| formula | system | theory | remark | result |
|---|---|---|---|---|
| Ru(0001)-(2×2)-O (0.25 ML, hcp sites) | reaction [C4H9S]* + MoO2Cl2 → Cl* + [C4H9S]MoO2Cl at a full inhibitor layer of butanethiol (bound by BuSH → C4H9S* + ½ H2; 5.7 per nm²), slab cell with a surface area of 1.76 nm² | rev-vdW-DF2//r2SCAN+rVV10 | not checked against measurements; from a constrained structure, not a true saddle; the top may be a constrained point on the way into the layer | apparent barrier (transition state vs. separated reactants) 2.06 eV |
| amorphous Si3N4 with 4.3 × 10¹⁴ F/cm² and 4.3 × 10¹⁴ NH/cm² | reaction Hf(MeCp)2Me(OMe) → Hf(MeCp)2(OMe)* + Me* (opening one of the surface's Si-N bonds; Hf(MeCp)2Me(OMe) = methoxo(methyl)bis(methylcyclopentadienyl)hafnium), slab cell with a surface area of 1.16 nm² | rev-vdW-DF2//r2SCAN+rVV10 | r2SCAN+rVV10 missed its lab check on barriers; its edge-sharing tetrahedra may be unusually reactive; one patch of a glass that a learned potential made; the saddle may be that of another motion; the slab has a lower form | energy barrier with respect to the adsorbed state 1.20 eV; apparent barrier (transition state vs. separated reactants) 0.29 eV |